Computed values

[r2SCAN meta-GGA] C15 LuRh2: electric field gradient V_zz at Lu = 0.00 ×10²¹ V/m², electric field gradient V_zz at Rh = -5.11 ×10²¹ V/m², rhodium electric field gradient (EFG) asymmetry parameter = 0.00